With r2SCAN on r2SCAN+rVV10 geometries, we obtain for a surface Al atom (bonded to 6 Al, and to Cl of the adsorbate; 0.4 Å above the adsorbate-free surface's top heavy atom) beside intact adsorbed MoO2Cl2 on adsorbate-free Al(111) (coverage = 0.91/nm2) (remark: partly dissociated, with a bond stretched by over 18%; at best metastable, as a reacted form is lower) a net Bader charge of the aluminum atom in the ground state of 0.57 e and a QTAIM charge of Al in the presence of the core hole, including the hole's charge of -0.57 e. With HSE06 on r2SCAN+rVV10 geometries, we obtain for an α-In₂Se₃ homobilayer in the AcBbA BcCaB configuration with both tetrahedrally coordinated sides at the interface (layers pressed together at 8 GPa, registry given from bottom to top, anions as capital letters) (remark: not checked against measurements; a layer's own planes slip at some shifts, so it may keep its form only by symmetry; the stacking is a saddle in r2SCAN+rVV10 once the layers' own planes may shear; rough at this method's coarser settings) a change in average atomic-site electrostatic potential from the bottom layer to the top layer of 15.7 mV. With dielectric-dependent r2SCAN hybrid on r2SCAN geometries, we obtain for Cu_i at a pure-edge threading dislocation with b = 1/3⟨11-20⟩ in gallium nitride [P6₃mc, #186] (Burgers vector 1/3⟨11-20⟩, line along [0001], glide plane (1-100), core structure: 5/7 ring, one defect per 10.4 Å of line) (remark: the same calculation in r2SCAN missed its lab check in Si) a dislocation binding energy of the defect with charge +1, positive if attractive of 3.55 eV. Calculations on atomic F adsorbed on bare Mo(110) (coverage 0.89 per nm²) with r2SCAN+rVV10 yield a slab deformation energy of 0.10 eV, an interaction energy between the deformed adsorbate and the deformed surface of -5.25 eV, a nonlocal vdW term of the adsorption energy of -0.08 eV, a change in zero-point energy upon adsorption of 0.05 eV and a highest harmonic vibrational frequency of the adsorbate of 399 cm-1. With harmonic transition-state theory on optB88-vdW//rev-vdW-DF2, we obtain for the reaction RuCl4* + AlH2* → AlH2Cl* + RuCl3* on Al-terminated RuAl(100) (remark: the same calculation in rev-vdW-DF2 missed its lab check on barriers; a bond is so stretched that an adsorbate may be little more than its pieces) a log10 of the reverse reaction rate per site in s⁻¹ at unit coverages and 300 °C of 1.8. Calculations on the band of the Ge-Si stretch of SiH3 bonded to Ge (2 modes per cell) at the reacting site after the step Si2H6(g) → SiH3* + SiH3* (at neighbouring atoms of two dimers in one row (bare Ge and bare Ge)) on Si (001) (2×1 phase, H-capped elsewhere) (in-plane cell area of 2.4 nm²) with r2SCAN+rVV10 (remark: the product may have lower forms) yield an intensity-weighted harmonic frequency ΣI_iω_i/ΣI_i of 349 cm-1 and a harmonic wavenumber ν̃ of the deuterated analogue (D instead of H) of 337 cm-1. Calculations on Sc-doped wurtzite AlN with Sc on 25% of cation sites ((0001) film, +2% biaxial strain, one Al₃₆Sc₁₂N₄₈ SQS) with r2SCAN+rVV10 yield a mean in-plane Born effective charge of Al (plane normal to c) of 2.62 e, an average Born effective charge of Al along the c axis of 2.78 e, a mean in-plane Born effective charge of Sc (plane normal to c) of 2.96 e, an average Born effective charge of Sc along the c axis of 3.33 e, a mean in-plane Born effective charge of N (plane normal to c) of -2.70 e and an average Born effective charge of N along the c axis of -2.91 e. Calculations on substitutional S on the O site in IGZO [P2/m, #10] (cation-ordered model, O sublattice site surrounded by 2 Ga + 2 Zn at 2.03 Å on average, spin moment 0 μB at charge +2 and 1 μB at charge +1, higher-energy local minimum at charge +2) with r²SCAN (remark: one charge is never the lowest (negative U); one charge would lose its carrier to a band; one vibration describes it poorly; from an extrapolated curve; such barriers missed their lab check, and real ones can be far lower) yield an E_b,n (classical, CC diagram, q = +2 before capture) of 0.15 eV and a classical hole-capture energy barrier from the crossing of the configuration-coordinate curves, initial charge +1 of 0.82 eV. Calculations on interstitial hydrogen in amorphous Ga₂O₃ with HISS + transition-state theory with r2SCAN prefactors (remark: a learned potential made the glass; the activation energy is too high, to judge by measurements) yield a sample-to-sample standard deviation of the diffusion activation energy, charge +1, 100–400 °C of 0.15 eV. Calculations on the gas-phase reaction Hf(MeCp)2(CH3)2 + HOSiH2OSiH2OH → Hf(OSiH2OSiH2OH)(MeCp)2(CH3) + CH4 (second reactant: a molecular model of a pair of neighbouring silanols; surface modeled: silica) with r2SCAN-D4//ωB97X-D3(BJ) (remark: not checked against measurements; a proton relay through the neighboring OH wasn't searched, and can be far lower) yield an activation enthalpy ΔH‡ at 298 K for the singlet pathway from isolated reactants of -9.2 kJ/mol. Calculations on Al(CH3) adsorbed on Al/Sc-terminated Al3Sc(111) with rev-vdW-DF2 yield a sum of net atomic Bader charges over the adsorbate of 0.42 e, a ΔΦ_ads at an area of 1.16 nm² per adsorbate of -0.12 eV and a highest harmonic wavenumber of the adsorbate of 3024 cm-1. Calculations on vacant O site in amorphous In–Ga–Zn oxide (In:Ga:Zn = 10:1:1) (site-averaged) with DD-PBE0 (remark: a learned potential made the glass; not checked against measurements; only 11 of 28 sites gave a value; in r2SCAN it would probably ionise first at most sites; a larger cell would probably lower r2SCAN's barrier at most sites) yield an E_a,min (single vacancy hop, q = 0) of 2.00 eV. With ωB97X-D3(BJ), we obtain for gaseous RuOCl⁻ (quintet, anion of: chlorooxoruthenium) a ruthenium–oxygen distance of 1.755 Å, a ruthenium–chlorine distance of 2.419 Å and a Cl-Ru-O bond angle of 180 deg. Calculations on F atom transfer from adsorbed SiClF to the Si-terminated NiSi₂(111) surface, leaving SiCl* with harmonic transition-state theory on rev-vdW-DF2 (remark: this method missed its lab check on barriers) yield a log10 of the forward rate constant in s⁻¹ at 200 °C of 6.0, a log10 of the forward rate constant in s⁻¹ at 300 °C of 7.2, a log10 of the forward rate constant in s⁻¹ at 400 °C of 8.0 and a log10 of the reverse reaction rate per site in s⁻¹ at unit coverages and 300 °C of 5.3. Calculations on a surface Si atom (bonded to H and 2 Ge, and to O of the adsorbate; 0.6 Å above the adsorbate-free surface's top heavy atom) beside reacted O2 (inserted into a surface Si-Si bond) on Si₀.₅Ge₀.₅(100)-(2×1):H with one H per dimer atom (coverage = 0.82/nm2) with HSE06 ΔSCF on r2SCAN+rVV10 geometries (remark: one random arrangement of the alloy; other products may be lower) yield an E_B(Si 2p3/2) (adsorbate-free surface E_vac = 0, calibrated to one experimental line) of 104.99 eV and a Si 2p3/2 binding energy shift relative to the substrate peak of 0.99 eV. With CCSD(T) with measured sublimation enthalpies and rev-vdW-DF2's formation energy of the solid, we obtain for the reaction MoCl5(g) + 2 SiHCl3(g) + 9/2 H2(g) → MoSi2(s) + 11 HCl(g) a reaction enthalpy at 298 K of 1.79 eV. Calculations on normal Ge-Ge bond near the interface between Ge(001) and GeO₂ (1.1 Å into the Ge from interface 1, total charge 0, reaction: Ge-Ge + H2 → Ge-H + H-Ge) with RPBE (remark: one path at one site in one model; the reactants have a lower arrangement; not checked against measurements) yield a forward barrier height of 2.06 eV and a reaction energy of 0.65 eV. Calculations on the initial uptake of tetrakis(dimethylamido)hafnium after the inhibitor chlorotrimethylsilane (100 Pa; a full layer wherever it stays) on uncovered W(110) vs. NH₂/NH-terminated amorphous Si₃N₄ (4.3 and 4.3 per nm² respectively) (precursor partial pressure 10 Pa) with transition-state theory on optB88-vdW//r2SCAN+rVV10 (no better than guessing on published processes) (remark: r2SCAN+rVV10 missed its lab check on sticking probabilities; first steps on ideal surfaces, not a film's selectivity; one patch of a glass that a learned potential made; the slab has a lower form; this approach missed its lab check on selectivity; uptake on W(110) may be too high) yield a log10 of the ratio of the uptake rate on W(110) to that on Si₃N₄ at 150 °C of -7.6, a log10 of the ratio of the uptake rate on W(110) to that on Si₃N₄ at 250 °C of -6.5 and a log10 of the ratio of the uptake rate on W(110) to that on Si₃N₄ at 350 °C of -5.5. Calculations on a cluster of 2 W atoms on a single layer of 1T-PtSe₂ (lowest-energy structure lying parallel to the surface) with r2SCAN+rVV10 (remark: the flat form isn't level) yield a closest W···W contact within the cluster of 2.26 Å, a d_min(Se_surf) of 2.41 Å, a q_B(cluster) of 1.06 e, a μ_spin(cluster), Hirshfeld of 0.6 μ_B and an adhesion energy relative to the free cluster frozen in its supported geometry (positive = bound) of 3.22 eV. With HSE06 + Boltzmann transport with a constant mean free path, we obtain for Nb₅Pd₄P₄ [I4/m, #87] (cell and coordinates from the r²SCAN meta-GGA) (remark: not checked against measurements) a transverse orbital magnetoresistance ratio averaged over three axes for field times mean free path of 100 T nm of 2.3 %, a transverse orbital magnetoresistance ratio averaged over three axes for field times mean free path of 1000 T nm of 65 %, a longitudinal orbital magnetoresistance Δρ/ρ at Bℓ = 100 T nm, averaged over three axes of 1.0 % and a longitudinal orbital magnetoresistance Δρ/ρ at Bℓ = 1000 T nm, averaged over three axes of 22 %. With scalar-relativistic r2SCAN, we obtain for an isolated pair of neutral Ca and I atoms (lowest electronic state found, the interaction energy over the bare nuclei's repulsion) (remark: not checked against measurements) a screening function at an interatomic distance of 1.2 Å of 0.00695, a screening function at an interatomic distance of 1.3 Å of 0.00525, a screening function at an interatomic distance of 1.4 Å of 0.00399, a screening function at an interatomic distance of 1.5 Å of 0.00301, a screening function at an interatomic distance of 1.6 Å of 0.00222 and a screening function at an interatomic distance of 1.8 Å of 0.00108. Calculations on the reaction WHO2Cl* + H* → WO2Cl* + H2* on W(110) with optB88-vdW//rev-vdW-DF2 (remark: the same calculation in rev-vdW-DF2 missed its lab check; probably too high; only an estimate, as no saddle converged) yield an activation energy relative to the separately adsorbed reactants of 1.55 eV. With ωB97X-D3(BJ), we obtain for the first-order saddle point on the gas-phase ligand-exchange pathway from Si(OCH₃)₄ + SiH₂Cl₂ to SiCl(OCH₃)₃ + SiH₂ClOCH₃ (on the S = 0 spin surface) a bond-breaking Si···O distance of 1.96 Å, a breaking-bond Si-O MBO of 0.51, a bond-breaking Si···Cl distance of 2.72 Å, a breaking-bond Si-Cl MBO of 0.29, an interatomic distance R(Si-Cl) of the incipient bond of 2.27 Å and a Mayer bond order between the bond-forming Si and Cl atoms of 0.81. Calculations on the reaction O-H* + Ru(tmm)(CO)3 → O-Ru(CO)3(tmm·H)* (Ru(tmm)(CO)3 = tricarbonyl(trimethylenemethane)ruthenium) at a full inhibitor layer of (dimethylamino)trimethylsilane (bound by SiMe3(NMe2) + H* → SiC3H9* + C2H7N; 0.7 per nm²) on methylated amorphous SiO2 (a model of SiOCH), with 2.8 Si-CH3 and 1.4 OH per nm² (1.45 nm² cell) with r2SCAN+rVV10 (remark: one patch of a glass that a learned potential made; the slab may have a lower form) yield a Bader charge of the reacting O atom at the transition state of -1.44 e, a Bader charge of the reacting H atom at the transition state of 0.49 e, a Bader charge of the reacting Ru atom at the transition state of 1.00 e and a Bader charge of the reacting C atom at the transition state of -0.19 e. With PBEsol, we obtain for polar orthorhombic (Pca21) Hf₀.₅Zr₀.₅O₂ with Ga on 6.25% of the cation sites and compensating vacancies on 1.56% of the O sites ((001) film, +2% biaxial strain, Hf₁₅Zr₁₅Ga₂O₆₃ SQS cell, single domain, axis 1 = long axis, axis 3 ∥ P (fluorite reference)) (remark: not checked against measurements) a d33,eff of a clamped film along the film normal of -5.26 pm/V. Calculations on the gas-phase reaction CH3CH(CH3)NC(CH3)NC(CH3)CH3 → CH3C(CH3)NC(CH3)NH + CH3CHCH2 with r2SCAN+rVV10//PBE0-D3(BJ) (remark: not checked against measurements) yield a ΔH_rxn at 298 K of 87.4 kJ/mol. With r2SCAN+rVV10, we obtain for the etch step HCl(g) → Cl (on 3 Ti) + H (on 3 Ti) (HCl breaking its H-Cl bond) on bare Ti(0001) (1.19 nm² cell) (remark: not checked against measurements; no saddle was found; r2SCAN+rVV10's magnetism here may be an artefact) a forward activation energy, relative to the initial state (IS) of 0.00 eV. Calculations on gaseous c-C2H4O (name: ethylene oxide) with ωB97M-V//ωB97X-D3(BJ) (remark: not checked against measurements; spin-contaminated; the ion is at best metastable) yield an E(neutral) − E(anion) at the rearranged anion geometry of 1.65 eV. Calculations on wurtzite AlN with In on 8.33% of the cation sites ((0001) film at -2% biaxial strain, one quasi-random Al44In4N48 cell, single domain) with r²SCAN (remark: not checked against measurements) yield an elastic stiffness constant C11 of 421 GPa, an elastic stiffness constant C12 of 164 GPa, an elastic stiffness constant C13 of 109 GPa, an elastic stiffness constant C33 of 425 GPa and an elastic stiffness constant C44 of 106 GPa. With r2SCAN-D4//PBE0-D3(BJ), we obtain for the gas-phase reaction Ba(acnac)2 → Ba(acnac) + acnac (acnac: 4-methylamino-3-penten-2-onato) (remark: not checked against measurements) a bond dissociation enthalpy (BDE) at 298 K of 406.7 kJ/mol. Calculations on a two-atom system of uncharged Zr and Pt in free space (for the lowest state found, signed by the polarity of the platinum end) with scalar-relativistic r2SCAN yield a dipole moment at R = 0.8 Å of -5.09 D, a dipole moment at R = 0.9 Å of -5.07 D, a dipole moment at R = 1 Å of -5.34 D, a dipole moment at R = 1.1 Å of -5.61 D, a dipole moment at R = 1.2 Å of -5.78 D and a dipole moment at R = 1.3 Å of -2.54 D. With harmonic transition-state theory on RPBE//rev-vdW-DF2, we obtain for the reaction acac* → CH3C(CH)O* + CH3CO* on Al/Rh-terminated RhAl(110) (acac: acetylacetonate) a log10 of the forward rate constant in s⁻¹ at 200 °C of 8.7, a log10 of the forward rate constant in s⁻¹ at 300 °C of 9.5, a log10 of the forward rate constant in s⁻¹ at 400 °C of 10.1 and a log10 of the reverse reaction rate per site in s⁻¹ at unit coverages and 300 °C of 6.3.